First-principles data

Compound & Space group & System & Method & Density of states within about 0.4 eV of the Fermi level [states/eV per atom] \\
\hline
tetragonal Ti$_{2}$MoSb & P4/mmm & Ta at the Ti position (TaTi), substitution level 1/16 & HSE06 & 0.474 \\
Cs2PdCuCl6 & I4/mmm & - & optPBE-vdW & 0.299 \\
rhombohedral Zn & R$\bar{3}$m & substitutional Cd (CdZn) (site 1 of 2), 16.7% Cd doping & HLE17 & 0.282 \\
CaTi4O8 & R-3m & neutral Ti vacancy (site 1 of 2), 26-atom cell & r2SCAN & 0.540 \\